Simulation summary

Task: estimate the DFT-PBE result for Au in Fm-3m (+1.6% uniaxial strain along [001]).
Answer: density of states N(E) averaged over approximately E_F ± 0.2 eV 0.293 states/eV per atom, avg. Fermi velocity v_F 13.29 10⁵ m/s, energy relative to the unstrained structure 0.485 meV/atom and axial stress under uniaxial loading (tensile positive) 0.548 GPa